{"compound": "Ba2O3Sc", "space_group": "Immm", "method": "DFT-HSE06", "volume [Å³/atom]": 18.4}